DFT results

According to r2SCAN+D3(BJ)-ATM, the (100) surface of Ca2ScCu9 (C2/m) (12.2 Å film) has a WF of 3.2 eV. At the PBEsol level, the (101̄1) surface plane of rhombohedral Pt₃Au₂ (R3̄m) (slab thickness = 9.7 Å) shows an E_surf of 1.7 J m-2.